Computed values

formula; space group; system; theory; remark; result
B4P3As; I-42m; -3% axial strain in the [001] direction; PET-OMat-S (machine-learned potential); -; atomic volume 12.0 Å3/atom
Pd2Se3; R-3m; -; SG4; doubtful: it includes the strain energy of another functional's geometry; formation energy from the elements -0.30 eV atom⁻¹